Calculated properties

Formula & Symmetry & Case & Theory & Remark & Result \\
\hline
AuGeTe$_4$ & C2/m, No. 12 & +2.4% biaxial strain in the (010) plane & BEEF-vdW & doubtful & E(ε) − E(0) 3.753 meV atom⁻¹ \\
Zr$_2$PbGeS$_6$Se$_2$ & Cm, No. 8 & -0.5% biaxial strain in the (100) plane & PET-MAD-S 1.6+D3(BJ) (machine-learned potential) & - & E(ε) − E(0) 0.279 meV atom⁻¹; mean in-plane normal stress in the tension-positive convention -0.389 GPa \\
La$_3$AlO & Pm$\bar{3}$m, No. 221 & +3.38% shear strain between [110] and [001] & PET-MAD-S 1.6 (machine-learned potential) & - & E(ε) − E(0) 3.649 meV atom⁻¹; shear stress 1.348 GPa \\
YBS$_3$ & C2/m, No. 12 & +2.25% biaxial strain in the (001) plane, other dimensions held & PET-OMAD-S (machine-learned potential) & - & E(ε) − E(0) 10.15 meV atom⁻¹; mean in-plane normal stress in the tension-positive convention 3.801 GPa \\